First-principles data

Formula	Space group	Theory	Remark	Highest phonon wavenumber at q = 0 (without LO–TO splitting) [cm^-1]
MoCs2OF5	I4mm, No. 107	r2SCAN meta-GGA	without LO-TO splitting	954